DFT results

According to PBE0-D3(BJ)//ωB97X-D3(BJ), the gas-phase dissociative electron attachment e⁻ + YEtCl2 → YCl2 + C2H5⁻ (remark: not checked against measurements) has a thermochemical threshold energy at 0 K of 3.10 eV.

According to ωB97M-V//ωB97X-D3(BJ), the gas-phase dissociative ionization e⁻ + SiHMe(OEt) → SiH(OEt)⁺ + CH3 + 2 e⁻ (remark: not checked against measurements) has a thermochemical threshold energy at 0 K of 10.43 eV.

According to PBE0-D3(BJ)//ωB97X-D3(BJ), dissociative electron attachment to gas-phase SF₄Br yielding SF₄⁻ + Br (remark: not checked against measurements; a species has a lower, rearranged form; the neutral has a lower form) has a thermochemical threshold energy at 0 K of -2.18 eV.

At the PBE0-D3(BJ)//ωB97X-D3(BJ) level, the gas-phase dissociative ionization e⁻ + B(CH2SiMe3)Cl2 → B(CH2SiMe3)Cl + Cl⁺ + 2 e⁻ (remark: not checked against measurements) shows a thermochemical threshold energy at 0 K of 18.12 eV.

At the r²SCAN-D4//ωB97X-D3(BJ) level, the gas-phase dissociative electron attachment e⁻ + GeClI → GeCl + I⁻ (remark: not checked against measurements) shows a thermochemical threshold energy at 0 K of -0.17 eV.

At the PBE0-D3(BJ)//ωB97X-D3(BJ) level, the gas-phase dissociative electron attachment e⁻ + In(hmds) → In⁻ + hmds (hmds: bis(trimethylsilyl)amido) (remark: not checked against measurements; an atom's spin-orbit lowering may be too small) shows a thermochemical threshold energy at 0 K of 3.02 eV.

According to r²SCAN-D4//ωB97X-D3(BJ), dissociative electron attachment to gas-phase SiFBrI₂ yielding SiFI₂⁻ + Br (remark: not checked against measurements) has a thermochemical threshold energy at 0 K of 0.79 eV.

According to CCSD(T)//ωB97X-D3(BJ), O⁺ fragment ion production via e⁻ + MoOF₄ → MoF₄ + O⁺ + 2e⁻ in the gas phase (remark: not checked against measurements; some of this molecule's thresholds have a large triples correction) has a thermochemical threshold energy at 0 K of 19.51 eV.

At the ωB97M-V//ωB97X-D3(BJ) level, dissociative electron capture by gaseous Ti(SiH₃)₄ to form the Ti(SiH₃)₃⁻ anion and neutral SiH₃ (remark: not checked against measurements; unsure, as CCSD(T) disagrees) shows a thermochemical threshold energy at 0 K of -1.21 eV.

According to B2GP-PLYP-D3(BJ)//ωB97X-D3(BJ), the gas-phase ion-pair formation e⁻ + InMe2(NEt2) → InMe(NEt2)⁺ + CH3⁻ + e⁻ (remark: not checked against measurements) has a thermochemical threshold energy at 0 K of 8.34 eV.

According to PBE0-D3(BJ)//ωB97X-D3(BJ), the gas-phase ion-pair formation e⁻ + GeCl3(OtBu) → GeCl3⁻ + OtBu⁺ (rearranged) + e⁻ (remark: not checked against measurements) has a thermochemical threshold energy at 0 K of 5.66 eV.

At the B2GP-PLYP-D3(BJ)//ωB97X-D3(BJ) level, the gas-phase dissociative electron attachment e⁻ + AlMe2(iPr) → AlMe(iPr) + CH3⁻ (remark: not checked against measurements) shows a thermochemical threshold energy at 0 K of 3.48 eV.